4H-SiC, Ruᵢ defect, total magnetic moment 0 μB for q = +2 and 1 μB for q = +1
functional: HISS
remark: this method missed its lab check
(2+/1+) defect level above the top of the valence band: 2.40 eV
(2+/1+) defect level below the bottom of the conduction band: 1.28 eV

low-cristobalite SiO₂(101) carrying 4.9 single (Q³) SiOH groups per 100 Å², reaction Si-O-H* + Sn(NMe2)4 → Si-O-Sn(NMe2)3* + HNMe2 (next cycle's ligand exchange; following O-H* + SiCl4 → O-SiCl3* + HCl and then O-SiCl3* + H2O → O-SiCl2(OH)* + HCl and then O-SiCl2(OH)* + H2O → O-SiCl(OH)2* + HCl and then O-SiCl(OH)2* + H2O → O-Si(OH)3* + HCl; the grafted Si is bonded to one O of the surface), periodic cell with a 1.63 nm² cross section
functional: RPBE//r²SCAN+rVV10
remark: not checked against measurements
reactant adsorption energy (negative if bound): -0.14 eV
ΔE from infinitely separated reactants to infinitely separated products: -0.52 eV
reaction energy from separated reactants to separated products at the most favorable site found: -0.74 eV
pre-desorption reaction energy E_rxn (vs. separated reactants): -0.19 eV
ΔE for desorption of the volatile product: -0.32 eV

the gas-phase ion-pair formation e⁻ + MgH(NMe2) → MgH⁻ + NMe2⁺ (rearranged) + e⁻
functional: ωB97M-V//ωB97X-D3(BJ)
remark: not checked against measurements
0 K thermochemical threshold energy: 7.87 eV

wurtzite GaN in P6₃mc, Fe_Ga–Ge_Ga, charge 0, spin 2, about C1 symmetry, nucleus: Ga with 4 N at 1.91 to 1.96 Å, 3.19 Å from the atom with the most spin
functional: r²SCAN on HSE06 geometries
remark: the isotropic part lacks core polarization; in a test radical the isotropic part was over 25% off the all-electron value
A_iso(⁶⁹Ga): 9.77 MHz
⁶⁹Ga anisotropic hyperfine parameter b (A∥ = a + 2b): 0.77 MHz